compound & space group & theory & structural energy difference relative to the Immm form [meV atom⁻¹] \\
\hline
orthorhombic lanthanum oxide (LaO$_2$) & Amm2 & PET-OMat-S (machine-learned potential) & -7.32 \\
cubic gallium oxide (GaO) & F$\bar{4}$3m & GFN1-xTB (tight binding) & 575.5 \\